At the DFT (PBE) level, MnFeP4 [P21212] shows an atomic volume of 13.0 Å3/atom.

At the DFT (PBE) level, NaF2 [I4/mmm] shows an atomic volume of 13.0 Å3/atom.

At the HSE06 hybrid DFT level, monoclinic Hf2 O6 Ti1 [P2₁/c] shows an atomic volume of 11.1 Å3/atom.

At the r2SCAN meta-GGA level, Ca2PdPt2Be [C2/m] shows an atomic volume of 17.3 Å3/atom.